Computed values

TiSn4S8Se2 (#12), nanosheet, 2L by r2SCAN+D3(BJ) -> calculated smallest direct gap 0.907 eV
LaInOSe2 (P4/nmm), (100) surface, 8.2 Å film by LDA -> calculated smallest direct gap 1.325 eV